DFT results

When the BaPdGe (001) surface (P213, #198) (13.5 Å film) is calculated with HISS, the N(E) within ~0.2 eV of EF is 0.392 states/eV per atom.
We ran hybrid DFT (HSE06) on Sr5Mg (P-62m, #189) and found that its N(E) within ~0.2 eV of EF is 0.691 states/eV per atom.
When RhNiCu4 (P4/mmm, #123) is calculated with DFT (PBEsol), the N(E) within ~0.2 eV of EF is 0.843 states/eV per atom, the Voigt–Reuss–Hill shear modulus is 66.07 GPa, the Young's modulus E in the Hill approximation is 177.9 GPa, the elastic stiffness c11 is 277.9 GPa, the elastic stiffness c12 is 137.4 GPa and the elastic stiffness c13 is 173.8 GPa.
When the Ru4NiSi5 (100) surface (C2/m, #12) (11.7 Å film) is calculated with DFT (LDA), the N(E) within ~0.2 eV of EF is 0.374 states/eV per atom.
We ran DFT (r2SCAN) on the (110) surface of Ti4WCo3 (P4/mmm) (8.5 Å film) and found that its N(E) within ~0.2 eV of EF is 0.857 states/eV per atom.
We ran DFT (r2SCAN) on a (100) film of PdZrSb2 (about 8 Å thick (on the ordered crystal's own axes)) and found that its N(E) within ~0.2 eV of EF is 0.643 states/eV per atom.
We ran DFT (r2SCAN) on CrNbCN (R3m, #160) and found that its N(E) within ~0.2 eV of EF is 0.184 states/eV per atom, its mean Fermi velocity ⟨vF⟩ is 5.675 10⁵ m/s, its spin polarization near the Fermi level is -87.19 %, its Voigt–Reuss–Hill shear modulus is 168.7 GPa, its Young's modulus E in the Hill approximation is 419.0 GPa and its elastic stiffness c11 is 545.9 GPa.
We ran DFT (r2SCAN) on the Au2Cu3In (10-10) surface (P-62m, #189) (8.5 Å film) and found that its N(E) within ~0.2 eV of EF is 0.326 states/eV per atom.
When the (101) surface of Ti3FeRh2 (P4/mmm) (8.4 Å film) is calculated with DFT (r2SCAN), the N(E) within ~0.2 eV of EF is 0.736 states/eV per atom.
When the Ti2NbRu3 (110) surface (P4/mmm, #123) (8.7 Å film) is calculated with r2SCAN+SOC, the N(E) within ~0.2 eV of EF is 0.610 states/eV per atom.
When the TiNiGe2 (100) surface (P4/nmm, #129) (7.4 Å film) is calculated with DFT (PBEsol), the N(E) within ~0.2 eV of EF is 0.830 states/eV per atom.
We ran GAM on the (110) surface of PdNiZnIn (F-43m) (6.5 Å film) and found that its N(E) within ~0.2 eV of EF is 0.575 states/eV per atom.